DFT results

Zr3Zn4Se in I4/mcm by DFT-r2SCAN → bare Drude plasma energy 3.28 eV, minimum unscreened ħω_p over polarizations 2.98 eV, lowest plasmon energy 15.57 eV, LSPR quality factor −ε′/ε″ (λ = 633 nm) 0.06, solar absorptance of an opaque sample 42 %, daylight transmittance of a 10 nm film 23 %